HSE06 run on CaMg2F6 in P-31m finished: formation energy per atom = -3.81 eV/atom
r2SCAN+rVV10 run on Ba4SnI5 in C2/m finished: formation energy per atom = -1.69 eV/atom
r2SCAN+U run on Sr3MnAsF5 in P4/nmm finished: formation energy per atom = -3.42 eV/atom
r2SCAN run on CsTl2LuF6 in R3 finished: formation energy per atom = -3.10 eV/atom
PBE run on sodium niobate in P21/c finished: formation energy per atom = -2.44 eV/atom [observed: NaNbO3 (Pbcm): formation enthalpy -1315.9 kJ/mol (298 K)]
HSE06 run on MgCdTe2 in P-4m2 finished: formation energy per atom = -0.82 eV/atom
r2SCAN+rVV10 run on KTi2VO6 in Cmcm finished: formation energy per atom = -3.03 eV/atom
r2SCAN+rVV10 run on BiCuS2 in Cmc21 finished: formation energy per atom = -0.35 eV/atom [observed: BiCuS2 (Pnma): formation enthalpy -138.2 kJ/mol (298 K, EMF)]
r2SCAN run on Na2Ga4O7 in P-3 finished: formation energy per atom = -2.01 eV/atom
r2SCAN run on KBe2H5 in C2, no spin finished: formation energy per atom = -0.23 eV/atom
r2SCAN run on Ba4MnO4N in P4/nmm finished: formation energy per atom = -2.33 eV/atom
PBE run on samarium tantalum oxynitride in Pnma finished: formation energy per atom = -1.88 eV/atom